r2SCAN+rVV10 gives a polar o-phase (Pca21) HfO₂ (011) film with 6 layers of metal ions and vacuum on both sides (polar axis c, bare) (remark: this method missed its lab check; it may have no barrier to the lower form; only metastable) an interlayer relaxation between cation layers 1 and 2 relative to the bulk (numbered from the positive polar surface) of -3.9 %, an interlayer relaxation between cation layers 2 and 3 relative to the bulk (numbered from the positive polar surface) of 3.3 %, an interlayer relaxation between cation layers 3 and 4 relative to the bulk (numbered from the positive polar surface) of -5.6 %, an interlayer relaxation between cation layers 4 and 5 relative to the bulk (numbered from the positive polar surface) of 11.4 % and an interlayer relaxation between cation layers 5 and 6 relative to the bulk (numbered from the positive polar surface) of -16.7 %.
r2SCAN+rVV10 gives a free-standing (001) film of 8 cation layers cut from tetragonal (P42/nmc) ZrO2 (indexed on a 3.6 × 3.6 × 5.2 Å cell, with 2 H2O taken up on each face per 26 Å² cell) (remark: not checked against measurements; it may have no barrier to the lower form; only metastable) a cation layer 1–2 spacing change vs. bulk (layer 1 at surface, avg. of both sides) of -1.2 %, a cation layer 2–3 spacing change vs. bulk (layer 1 at surface, avg. of both sides) of -0.9 %, a cation layer 3–4 spacing change vs. bulk (layer 1 at surface, avg. of both sides) of -0.5 % and a cation layer 4–5 spacing change vs. bulk (layer 1 at surface, avg. of both sides) of -0.3 %.
r2SCAN+rVV10 predicts that a free-standing α-Al₂O₃(011̄2) slab (corundum, R3̄c) with 8 cation layers (indexed on a 4.8 × 4.8 × 13.0 Å cell, with 1 NH3 taken up on each face per 24 Å² cell) (remark: not checked against measurements) has a cation layer 1–2 spacing change vs. bulk (layer 1 at surface, avg. of both sides) of -6.6 %, a cation layer 2–3 spacing change vs. bulk (layer 1 at surface, avg. of both sides) of 2.0 %, a cation layer 3–4 spacing change vs. bulk (layer 1 at surface, avg. of both sides) of -0.7 % and a cation layer 4–5 spacing change vs. bulk (layer 1 at surface, avg. of both sides) of 0.1 %.
r2SCAN+rVV10 predicts that a substrate-free Hf₀.₅Zr₀.₅O₂ film 5 cation layers thick, cut parallel to the (111) plane of the monoclinic P21/c crystal (Hf and Zr in alternate planes, with 1 × (3 O replaced by 2 N) on each face per 49 Å² cell) (remark: not checked against measurements) has a cation interlayer relaxation Δd_1,2 vs. bulk (counted from the higher-E_vac surface) of -1.0 %, a cation interlayer relaxation Δd_2,3 vs. bulk (counted from the higher-E_vac surface) of 0.0 %, a cation interlayer relaxation Δd_3,4 vs. bulk (counted from the higher-E_vac surface) of 0.2 % and a cation interlayer relaxation Δd_4,5 vs. bulk (counted from the higher-E_vac surface) of -2.5 %.